Calculated properties

r²SCAN predicts that CuZr (space group Pm-3m) (-0.8% uniaxial strain along [110]) (remark: doubtful) has a net spin moment of 0.0 Bohr magnetons per atom.
GGA-PBE gives thallium bismuth disulfide (space group R$\bar{3}$m, No. 166) ((0001) plane strained biaxially by +0.75%) a frequency of the lowest Γ-point optical mode (negative values denote imaginary frequencies) of 38.11 1/cm.
GGA-PBEsol predicts that Mo$_{2}$NbN$_{3}$ (space group P$\bar{3}$m1, No. 164) has a mean atomic volume of 10 A^3/atom.
DFT-LDA gives VSbS$_{3}$ (space group P3m1, No. 156) a calculated bandgap energy of 0.0 eV.